Computed values

formula; space group; case; experimental value; method; result
ScAl2Ga6; P6/mmm; -; -; GGA-PBEsol; electronic density of states near the Fermi level (within about 0.2 eV) 0.440 states/eV per atom
Y2FeAu; P4/mmm; +1.5% biaxial strain in the (001) plane; -; HSE; "electronic density of states near the Fermi level (within about 0.2 eV) 0.430 states/eV per atom; spin polarization near E_F 23.06 %; largest on-site spin moment 2.762 Bohr magnetons"
Sc2Rh4ZnAl; R-3m; on the lattice of Sc2Rh4ZnSn; -; HSE; electronic density of states near the Fermi level (within about 0.2 eV) 0.258 states/eV per atom
Y5ScGa2O2; Amm2; -; -; GGA-PBEsol; electronic density of states near the Fermi level (within about 0.2 eV) 0.727 states/eV per atom
WPd2Ag; P4/mmm; at 16 GPa; -; HSEsol; "electronic density of states near the Fermi level (within about 0.2 eV) 0.674 states/eV per atom; average band velocity magnitude at E_F 4.692 10⁵ m/s"
Pt2TaS6; C2/m; -; -; r2SCAN-L; electronic density of states near the Fermi level (within about 0.2 eV) 0.604 states/eV per atom
Ta2SnS4Se2; P3m1; -1.2% biaxial strain in the (0001) plane; -; OFR2; electronic density of states near the Fermi level (within about 0.2 eV) 0.701 states/eV per atom
SmNiRuGe2; I-4m2; -; -; r²SCAN; "electronic density of states near the Fermi level (within about 0.2 eV) 1.215 states/eV per atom; spin polarization near E_F 65.96 %; largest on-site spin moment 5.545 Bohr magnetons"
Co2LiSi; Fm-3m; on the lattice of Co2FeSi; -; PBEsol+SOC; "electronic density of states near the Fermi level (within about 0.2 eV) 0.727 states/eV per atom; largest on-site spin moment 0.000 Bohr magnetons"
Heusler MnCo2Si; Fm-3m; -; ordered moment 3.6 μB (L21, for Mn); PBEsol+SOC; "electronic density of states near the Fermi level (within about 0.2 eV) 0.299 states/eV per atom; largest on-site spin moment 2.933 Bohr magnetons; magnitude of the largest atomic orbital magnetic moment 0.027 Bohr magnetons"
Zr6O2N; P-31m; -; -; GGA-PBEsol; "electronic density of states near the Fermi level (within about 0.2 eV) 0.549 states/eV per atom; G_Hill 87.99 GPa; Young's modulus (Voigt–Reuss–Hill average) 225.3 GPa; elastic tensor component C11 321.9 GPa; elastic tensor component C12 87.20 GPa; elastic tensor component C13 99.46 GPa"
Ta3W2Ru3; Imm2; -; -; N12; electronic density of states near the Fermi level (within about 0.2 eV) 1.028 states/eV per atom
NbWRu2Rh2; Imm2; -; -; GGA-PBEsol; electronic density of states near the Fermi level (within about 0.2 eV) 1.277 states/eV per atom
Fe8Hg; I4/mmm; -; -; r²SCAN; "electronic density of states near the Fermi level (within about 0.2 eV) 0.715 states/eV per atom; spin polarization near E_F -56.52 %; largest on-site spin moment 2.833 Bohr magnetons"
Fe2Co4Si3Ge; Pmm2; -2% uniaxial strain along [001]; -; r²SCAN; "electronic density of states near the Fermi level (within about 0.2 eV) 0.590 states/eV per atom; spin polarization near E_F -24.87 %; largest on-site spin moment 2.555 Bohr magnetons"
Ce3Ni2B2N3; I4/mmm; +1% biaxial strain in the (001) plane, other dimensions held; -; GGA-PBEsol; "electronic density of states near the Fermi level (within about 0.2 eV) 1.141 states/eV per atom; strain-induced change in total energy 3.490 meV/atom; mean in-plane normal stress in the tension-positive convention 4.119 GPa"
ordered Ta0.5Nb0.5N; Imm2; +2.4% biaxial strain in the (001) plane; -; r²SCAN; "electronic density of states near the Fermi level (within about 0.2 eV) 0.036 states/eV per atom; strain-induced change in total energy 28.69 meV/atom; mean in-plane normal stress in the tension-positive convention 17.29 GPa"
Ir3Si; Fm-3m; -; -; r²SCAN; "electronic density of states near the Fermi level (within about 0.2 eV) 1.316 states/eV per atom; average band velocity magnitude at E_F 2.365 10⁵ m/s"
V2CoNiSi2; P-4m2; -; -; mBEEF; "electronic density of states near the Fermi level (within about 0.2 eV) 0.526 states/eV per atom; largest on-site spin moment 0.638 Bohr magnetons"
copper dichloride; -; freestanding sheet; -; LDA; electronic density of states near the Fermi level (within about 0.2 eV) 0.860 states/eV per atom
Pt3TeS3Se2; P3m1; -3% biaxial strain in the (0001) plane; -; r2SCAN+rVV10; electronic density of states near the Fermi level (within about 0.2 eV) 0.103 states/eV per atom
ScPtCuAl; F-43m; -; -; HLE17; "electronic density of states near the Fermi level (within about 0.2 eV) 0.589 states/eV per atom; average band velocity magnitude at E_F 4.729 10⁵ m/s"
Pd2AgCu2In; P-6m2; -; -; optB88-vdW; electronic density of states near the Fermi level (within about 0.2 eV) 0.337 states/eV per atom
TaSiGe; P3_112; -2.4% uniaxial strain along [0001]; -; optB86b-vdW; electronic density of states near the Fermi level (within about 0.2 eV) 0.333 states/eV per atom
AlB2-type zirconium boride; P6/mmm; -; -; GGA-PBEsol; electronic density of states near the Fermi level (within about 0.2 eV) 0.109 states/eV per atom
SrAu3Pb; P4/nmm; -; -; GAM; electronic density of states near the Fermi level (within about 0.2 eV) 0.430 states/eV per atom
nickel disulphide; P6_3mc; -; -; HISS; electronic density of states near the Fermi level (within about 0.2 eV) 0.172 states/eV per atom
ScCuTe2; R-3m; -; -; SG4; "electronic density of states near the Fermi level (within about 0.2 eV) 0.164 states/eV per atom; average band velocity magnitude at E_F 3.281 10⁵ m/s"
MnPd3Ni4; I4/mmm; -; -; WC; "electronic density of states near the Fermi level (within about 0.2 eV) 1.207 states/eV per atom; spin polarization near E_F -43.86 %; largest on-site spin moment 3.389 Bohr magnetons"
CoNi8; I4/mmm; -; -; HISS; "electronic density of states near the Fermi level (within about 0.2 eV) 0.195 states/eV per atom; spin polarization near E_F -7.56 %; largest on-site spin moment 2.228 Bohr magnetons"
Cu3In2; Cmce; -; -; GGA-PBEsol; "electronic density of states near the Fermi level (within about 0.2 eV) 0.322 states/eV per atom; relative total energy (P-3m1 phase taken as zero) 6.28 meV/atom"
LaNiCuSi2; P4/nmm; +1.5% biaxial strain in the (001) plane, other dimensions held; -; r²SCAN; "electronic density of states near the Fermi level (within about 0.2 eV) 0.382 states/eV per atom; strain-induced change in total energy 5.993 meV/atom; mean in-plane normal stress in the tension-positive convention 3.820 GPa"